First-principles data

Task: estimate the r2SCAN result for the (110) surface plane of tetragonal NbW₄ [I4/mmm] (9.0 Å film).
Answer: calculated VBM–CBM gap 0.00 eV